Computed values

At the HSE06 hybrid DFT level, monoclinic La2Rh2Ag (space group P2/m, monoclinic) shows a mean atomic volume of 23.7 A^3/atom.
According to optB88-vdW, tetragonal YAgIn5 (space group P4/mmm, tetragonal) has a mean density of states in a window of roughly ±0.2 eV centred on EF of 0.462 states/eV per atom.
According to r2SCAN meta-GGA, ZrMo2O8 (space group C2/c) has a minimum optical phonon frequency ω_min at the Γ point (imaginary modes negative) of 65.65 cm⁻¹, a mean high-frequency relative permittivity of 4.555 and a long-wavelength refractive index n∞ averaged over polarisation directions of 2.134.
According to SevenNet-l3i5 (machine-learned potential), tetragonal In2SSe2 (space group I41md, tetragonal) has an E_form of -0.51 eV/atom.